crystal; space group; system; method; remark; result
uncovered (110) face of tantalum; -; "surface Ta atom (bonded to 10 Ta, and to Cl of the adsorbate; level with the adsorbate-free surface's top heavy atom; one of 2 alike) beside reacted HCl (split into Cl (on Ta) and H (on Ta)), coverage 0.81 per nm²"; RPBE ΔSCF on r2SCAN+rVV10 geometries; other products may be lower; "Ta 4f7/2 XPS peak position on a Fermi-referenced binding-energy scale calibrated with one measured line 22.04 eV; Ta 4f7/2 CLS relative to the substrate component 0.47 eV"
Ti at the Cu Σ11 (332) symmetric tilt GB with [1-10] tilt axis (fcc); -; one solute atom per 1.20 nm²; r2SCAN; only its sign was checked against measurements; "Rice-Wang ΔW_sep per solute, most favorable free-surface site on either side of the fracture (< 0 embrittling) 0.12 eV; change in the Griffith work of interfacial separation due to the solute (most stable site on either fracture surface) 0.02 J/m²"
•Si≡O3 defect near the interface of SiO2 on Si-strained Si0.75Ge0.25(001); -; 3.6 Å into the amorphous SiO2 from interface 2, total charge 0, reaction: Si-H + HF → Si-F + H2; r2SCAN+rVV10; "one path at one site in one model; not checked against measurements"; "reactant-state energy measured from the neutral passivated site and a gas-phase HF molecule at infinite separation -0.58 eV; energy of the activated complex (ref. charge-neutral passivated site alone and free HF) 1.02 eV; total-energy change from separated reactants to separated products -1.52 eV"
amorphous Al2O3 with 7.2 OH per nm²; -; etch step *Al + *OH + HBr(g) → *Al-Br + H2O(g) (HBr turning OH into H2O), 1.11 nm² cell; rev-vdW-DF2//r2SCAN+rVV10; "not checked against measurements; one patch of a glass that a learned potential made; other bonds change too; the surface is metastable, as it has a lower form"; "ΔE_rxn (separated reactants → separated products) -0.14 eV; ΔE_rxn (separated reactants → adsorbed products, before desorption) -0.62 eV"
LiNbO3-type LiTaO3; -; Ru-for-Li substitution, in the growth that favours it most, with chemical potentials relative to the elements of 0 eV for Ru and -2.96 eV for Li; r2SCAN with HSE06 band edges; not checked against measurements; "formation energy E_f of the defect with charge +3 for a Fermi level at the top of the valence band -7.59 eV; formation energy E_f of the defect with charge +2 for a Fermi level at the top of the valence band -5.01 eV; formation energy E_f of the defect with charge +1 for a Fermi level at the top of the valence band -2.02 eV; formation energy E_f of the defect with charge -1 for a Fermi level at the top of the valence band 7.33 eV; formation energy ΔEf with the Fermi level at the center of the bandgap 0.43 eV"
amorphous SiO2 with 4.1 OH per nm²; -; "band of the Si-O stretch of OH bonded to Si (mixed with the motion of the slab's own bonds; 3 modes per cell), 1.5 nm² cell"; rev-vdW-DF2; one small patch, and a learned potential made the glass; average length of the stretching bonds 1.640 Å
amorphous oxide of In and Zn in the atomic ratio 1:5; -; "Zn atom (bonded to 4 O; 3.49 Å from the defect) at an O vacancy holding two H (charge 0; as two H on metals; the missing O was bonded to 3 In; nearest metals In at 2.0 Å, In at 2.3 Å, In at 2.8 Å, Zn at 3.5 Å and Zn at 3.6 Å)"; r2SCAN; "such values missed their lab check; a learned potential made the glass"; "C_Q(⁶⁷Zn) -16.9 MHz; η (EFG) 0.63"
Cu(111) (clean) vs. a-SiO2 (4.1 OH nm⁻²); -; "initial uptake of Hf(NO3)4 after the inhibitor acetic acid (100 Pa; a layer with a one-molecule gap in each cell wherever it stays), precursor at 10 Pa"; transition-state theory on r2SCAN+rVV10 (no better than guessing on published processes); "this method missed its lab check on sticking probabilities; first steps on ideal surfaces, not a film's selectivity; one patch of a glass that a learned potential made; the limits are for a further step that takes 1 s or no time; the slab has a lower form; this approach missed its lab check on selectivity; uptake on Cu(111) is rough"; "log10 uptake-rate ratio, Cu(111) over SiO2, at 150 °C (lower bound) 0.0; upper bound for the uptake rate on Cu(111) relative to that on SiO2, as log10, at 150 °C 1.2"
anatase TiO2; I41/amd; Sc-for-Ti substitution, with the pure elements as reservoirs; HSE06; "a hybrid suits this metal reservoir poorly; not checked against measurements"; "formation energy ΔEf with the Fermi level at the center of the bandgap 0.67 eV; stable charge state q at midgap EF -1 e; formation energy E_f of the defect with charge +3 for a Fermi level at the top of the valence band -1.17 eV; formation energy E_f of the defect with charge +2 for a Fermi level at the top of the valence band -0.28 eV; formation energy E_f of the defect with charge -1 for a Fermi level at the top of the valence band 2.51 eV"
surface reaction Al(C2H5)Cl2_ads → Al(C2H5)Cl_ads + Cl_ads on CoAl(110), Al/Co termination; -; -; r2SCAN+rVV10//rev-vdW-DF2; "the same calculation in rev-vdW-DF2 missed its lab check; the saddle is mainly another motion than the bond's breaking; the slab's lower magnetic state isn't used; the top lies below the separated reactants or products"; "reaction barrier measured from the adsorbed reactant -0.03 eV; energy of the activated complex relative to the reactant in the gas phase -2.02 eV"
bare C54 TiSi2(001) surface; -; "reaction HfCp2Me2 → C12H15Hf* + H* (by C-H scission; HfCp2Me2 = bis(cyclopentadienyl)dimethylhafnium), 1.57 nm² cell"; r2SCAN+rVV10; "not checked against measurements; other bonds change too; the slab has a lower form"; adsorbed-product state energy with respect to the isolated reactants -0.89 eV
amorphous InGaZnO4 with a low mass density of 4.75 g cm⁻³; -; In atom (bonded to 5 O at 2.03 to 2.32 Å), defect-free, quenched sample 4; r2SCAN with semicore states; "such values missed their lab check, which had only other elements; a learned potential made the glass"; ¹¹⁵In NQCC (C_Q) 316 MHz